{"formula": "low-density non-crystalline InGaZnO₄ (mass density 5.24 g/cm³)", "case": "O atom (neighbours Ga at 1.84 Å (which has 4 O), Ga at 1.89 Å (4 O), Zn at 2.01 Å (5 O); 2.53 Å from the defect) at an O vacancy holding one H (charge -1; as H on metal; the missing O was bonded to 2 In and 1 Ga; nearest metals In at 1.6 Å, In at 2.0 Å, In at 2.9 Å, In at 3.5 Å and Ga at 3.5 Å)", "xc": "r²SCAN ΔSCF", "remark": "not checked against measurements; a learned potential made the glass; metals trap two of the electrons, and in HSE06 such forms are almost never as stable as charge +1; without the cell's charged background, about 0.2 eV higher per unit of positive charge", "oxygen 1s core-level binding energy minus its mean value in the film without defects [eV]": 0.18}